DFT results

formula  space group  case  theory  result
Au$_{2}$InSb  R$\bar{3}$m  +2.4% uniaxial strain along [1-100]  optB86b-vdW  density of states N(E) averaged over approximately E$_{F}$ ± 0.2 eV 0.455 states/eV per atom; average v$_{F}$ 10.42 10⁵ m/s; tension-positive uniaxial stress -0.572 GPa
AlB3Sb2As2  Cm  -  PET-OMat-S (machine-learned potential)  enthalpy of formation 0.29 eV/atom
Al$_{3}$SnSr$_{2}$  R$\bar{3}$m  -  PBEsol+D3(BJ)+SOC  density of states N(E) averaged over approximately E$_{F}$ ± 0.2 eV 0.450 states/eV per atom
Mg$_{2}$Pb$_{4}$S$_{3}$Se$_{3}$  C2/m  on the lattice of Pb4Cd2S3Se3  HSE06  calculated band gap E$_{g}$ 1.29 eV